Simulation summary

With r²SCAN, we obtain for CaPdO3 (space group Pnma) an a-axis hole mass mh,a of 1.6 m₀, a hole mass parallel to the c-axis of 2.5 m₀ and an effective mass of holes in the b direction of 6.5 m₀.
With r2SCAN+U, we obtain for Na2HgNiF7 (space group Imma) an a-axis hole mass mh,a of 1.0 m₀, a hole mass parallel to the c-axis of 22 m₀ and an effective mass of holes in the b direction of 26 m₀.
With r²SCAN, we obtain for Ag2AlF5 (space group Immm) an a-axis hole mass mh,a of 4.1 m₀, an effective mass of holes in the b direction of 5.7 m₀ and a hole mass parallel to the c-axis of 24 m₀.
Calculations on CsCuGeF6 (space group C2) with r²SCAN yield an effective mass of holes in the b direction of 12 m₀ and an a-axis hole mass mh,a of 21 m₀.
Calculations on TcC4H6S4 (space group C2/m) with r2SCAN+rVV10 yield an effective mass of holes at 5° to the c-axis of 3.4 m₀, an effective mass of holes in the b direction of 7.2 m₀ and an effective hole mass along a direction tilted 5° from the normal to the b–c plane of 12 m₀.
With r2SCAN+rVV10, we obtain for C2H30MgO18S2 (space group R-3) a valence-band hole effective mass within the ab plane of 35 m₀.
With r²SCAN, we obtain for Li5AlS4 (space group P21/m) an effective hole mass along a direction tilted 3° from the normal to the b–c plane of 0.43 m₀, an effective mass of holes at 3° to the c-axis of 2.9 m₀ and an effective mass of holes in the b direction of 3.6 m₀.
Calculations on RbH2SI (space group Pmma) with r2SCAN+rVV10 yield a hole mass parallel to the c-axis of 1.0 m₀, an effective mass of holes in the b direction of 1.4 m₀ and an a-axis hole mass mh,a of 6.4 m₀.